DFT results

With r2SCAN, we obtain for interstitial La in amorphous HfO$_2$ (charge: +3, configurational average over supercells) (remark: a learned potential made the glass) a Bader charge of lanthanum (La) at the beginning of the diffusion hop of 2.17 e, a total magnetization at the starting point of the migration path of 0.0 μB, a La nearest-neighbor distance before migration of 2.30 Å and a distortion energy of the amorphous matrix in the initial state of migration of 3.82 eV.
Calculations on La_Ta in a-Ni$_{50}$Ta$_{50}$ (mean value over the sites sampled) with r2SCAN (remark: a learned potential made the glass) yield a q$_{Bader}$(La) of 0.61 e, a QTAIM atomic volume of La of 18.6 Å³, a local magnetic moment of La of 0 μB and a distance between La and the closest atom of 2.58 Å.